a Si dangling bond (backed by three N) with added Cl near the interface of SiO2 on Si3N4 (6.8 Å into the amorphous Si3N4 from interface 1) was studied in HSE06 (remark: one site in one model; the glass itself may hold the carrier; a lower structure may be missing; the passivant doesn't stay bonded at the defect; the defect moves or rebonds away from this site; this method missed its lab check), where its thermodynamic transition level ε(+2/0) relative to the valence band maximum of amorphous Si3N4 equals 0.59 eV.